Computed values

* amorphous InGaZnO$_4$, Zn atom (bonded to 4 O; 3.23 Å from the defect) at interstitial H (charge -1; as H on metal; nearest metals Ga at 1.7 Å, Zn at 1.7 Å, Zn at 2.8 Å, Ga at 3.1 Å and Zn at 3.2 Å): HSE06 on r2SCAN geometries (remark: such values missed their lab check; a learned potential made the glass; usually not the lowest form at this charge) ⁶⁷Zn C_Q -17.3 MHz